[BEEF-vdW on rev-vdW-DF2 geometries] bare rutile SnO2(110), ordered monolayer of the phosphonic acid C11H25O3P (R-PO(OH)2 → RPO3H* + H*, R = undecyl, H* on a surface anion) (remark: not checked against measurements; sensitive to the slab's thickness; a small difference, which magnifies errors; at one density or more, not every molecule is bonded to the surface; at one density or more, a proton has passed between the heads, so the equation gives their average form): incremental reaction energy per added molecule (3.11 → 4.66 nm⁻², negative if exothermic) = -1.3 eV
[rev-vdW-DF2] adsorbate-free Ni(111) surface, ordered monolayer of the phosphonic acid C8H19O3P (R-PO(OH)2 → RPO3* + H2, R = octyl) (remark: not checked against measurements; a small difference, which magnifies errors): incremental reaction energy per added molecule (3.21 → 3.85 nm⁻², negative if exothermic) = 0.9 eV, incremental reaction energy per added molecule (3.85 → 4.81 nm⁻², negative if exothermic) = -2.6 eV
[BEEF-vdW on rev-vdW-DF2 geometries] adsorbate-free Ta(110) surface, ordered monolayer of the carboxylic acid C8H8O2 (R-COOH → RCOO* + ½ H2, R = benzyl) (remark: not checked against measurements; a small difference, which magnifies errors; at one density or more, a carboxylate has bent over, and binds through its carbon too): incremental reaction energy per added molecule (3.72 → 4.35 nm⁻², negative if exothermic) = -1.1 eV, incremental reaction energy per added molecule (4.35 → 5.21 nm⁻², negative if exothermic) = 0.6 eV
[rev-vdW-DF2] unmodified TiC (100) surface, ordered monolayer of the thiol C6H6S (R-SH → RS* + ½ H2, R = phenyl) (remark: not checked against measurements; a small difference, which magnifies errors): incremental reaction energy per added molecule (3.06 → 3.57 nm⁻², negative if exothermic) = -0.9 eV, incremental reaction energy per added molecule (3.57 → 4.29 nm⁻², negative if exothermic) = -0.1 eV
[r2SCAN+rVV10 on rev-vdW-DF2 geometries] unmodified AlN (10-10) surface, ordered monolayer of the phosphonic acid C6H2F5O3P (R-PO(OH)2 → RPO3H* + H*, R = pentafluorophenyl, H* on a surface anion) (remark: not checked against measurements; a small difference, which magnifies errors; at one density or more, protons moved, so the layer isn't quite the equation's product; at one density or more, the molecules pull a cation off the surface, and may etch it): incremental reaction energy per added molecule (3.24 → 4.32 nm⁻², negative if exothermic) = -3.1 eV
[rev-vdW-DF2] bare Al(111), ordered monolayer of the alcohol C4H10O (R-OH → RO* + ½ H2, R = butyl) (remark: not checked against measurements; a thicker slab binds a little more weakly; a small difference, which magnifies errors): incremental reaction energy per added molecule (3.63 → 4.15 nm⁻², negative if exothermic) = -1.1 eV, incremental reaction energy per added molecule (4.15 → 4.84 nm⁻², negative if exothermic) = -1.5 eV
[BEEF-vdW on rev-vdW-DF2 geometries] bare Pt(111), ordered monolayer of the phosphonic acid C7H9O3P (R-PO(OH)2 → RPO3H* + ½ H2, R = benzyl) (remark: not checked against measurements; a small difference, which magnifies errors): incremental reaction energy per added molecule (4.28 → 5.00 nm⁻², negative if exothermic) = 1.2 eV